Computed values

optB88-vdW gives orthorhombic ordered Hf0.25Zr0.5Ti0.25N (Cmme) a calculated VBM–CBM gap of 0.00 eV.